m-hafnium oxide, arsenic dopant on a hafnium site, N↑ − N↓ equivalent to 1 μB at q = -2 and 0 μB at q = -3 by HISS (remark: one charge is never the lowest (negative U); the same atoms are lower as another defect; the host also self-traps holes; such values missed their lab check) -> emission width at 0 K (hole capture at charge -3) 0.51 eV